{"formula": "calcium tin nitride (CaSnN₂)", "sg": "R3̄m, No. 166", "case": "Ca(Sn)× defect, 28-atom supercell", "xc": "r²SCAN+D3(BJ)", "total spin moment per cell [Bohr magnetons]": 1.931, "largest single-site spin moment (m_max) [Bohr magnetons]": 0.166}